Calculations on WBr5 adsorbed on Si-terminated tetragonal WSi2(112) precovered with 4.8 CH3 per nm² (1.24 nm² cell) with RPBE//rev-vdW-DF2 (remark: the same calculation in rev-vdW-DF2 missed its lab check on clean surfaces; the surface itself rearranges; the layer rearranges into a higher form than its reference, and a lower one may exist) yield an adsorption energy E_ads (negative = bound) of 2.50 eV and an adsorption energy difference from the bare surface (positive if weaker) of 4.25 eV.

With HSE06 ΔSCF on r2SCAN geometries, we obtain for Be on In's site next to O on P's site in zinc-blende InP (space group F-43m) (charge 0, atom: In with 1 O at 2.18 Å and 3 P at 2.56 to 2.58 Å, 2.2 Å from the defect) (remark: such values missed their lab check, which had only other elements; one k-point can split like atoms by about 0.3 eV) an In 3d XPS chemical shift relative to the defect-free host of 0.26 eV.

With HSE06-D3(BJ)//r2SCAN+rVV10 with a CCSD(T) cluster correction, we obtain for the reaction O-AlMe2* + H2O2 → O-AlMe(OMe)* + H2O (oxidant's insertion; following O-H* + AlMe3 → O-AlMe2* + CH4; the grafted Al is bonded to one O and one OH of the surface) on α-cristobalite SiO2(101) with 4.9 single silanols per nm² (1.63 nm² cell) (remark: not checked against measurements; a lower path may exist) an overall energy barrier including desorption (largest rise from any state to a subsequent one) of 1.17 eV.

Calculations on the aqueous conversion of [Co(C5H7O2)2(H2O)2] (octahedral, quartet, ligand bound by 4 carbonyl O) to [Co(C5H7O2)2(H2O)] (trigonal bipyramidal, quartet, ligand bound by 4 carbonyl O) (balanced by liquid water; ligand, in any protonation state: acetylacetonate) with r2SCAN-D4/SMD//B3LYP-D4 with no outer waters (remark: not checked against measurements) yield a standard ΔG at 25 °C of 13.5 kJ/mol.